{"formula": "AuHfO5Tl", "sg": "P4212", "xc": "r²SCAN", "density [g/cm³]": 11.49, "cohesive energy [eV/atom]": 4.88}
{"formula": "ZnAl2SiO6", "sg": "Aem2", "xc": "r²SCAN", "formation energy [eV/atom]": -2.9}
{"formula": "CaNi3Se4", "sg": "R-3m", "xc": "r²SCAN", "largest atomic moment [μB]": 1.30, "magnetisation [T]": 0.00}
{"formula": "Bi2Sc2TeY", "sg": "P63/mmc", "xc": "r²SCAN", "density [g/cm³]": 7.12, "energy above competing phases [meV/atom]": 20, "cohesive energy [eV/atom]": 4.27, "states at Fermi level [per eV per atom]": 0.51}
{"formula": "InPTeZn", "sg": "R3m", "xc": "r2SCAN+rVV10", "magnetic moment [μB/atom]": 0.0}
{"formula": "MnO6Y3", "sg": "C2/c", "xc": "r2SCAN+U", "magnetic moment [μB/atom]": 0.0}
{"formula": "BeCoMn2", "sg": "P42/mnm", "xc": "r²SCAN", "bulk modulus [GPa]": 110}
{"formula": "Al2N3NaZn", "sg": "Pbca", "xc": "r2SCAN+rVV10", "formation energy [eV/atom]": -1.0}